Calculated properties

[r2SCAN] silicon, nitrogen-nitrogen pair (N_i–N_i), charge 0, C2h symmetry, atom: one of the defect's two N, with 3 Si as neighbours: highest local vibrational mode (LVM) frequency with only this atom allowed to move = 959 1/cm, single-atom vibrational frequency along the axis of intermediate stiffness with all other atoms frozen = 656 1/cm, Einstein wavenumber along the softest principal axis (all other atoms fixed) = 293 1/cm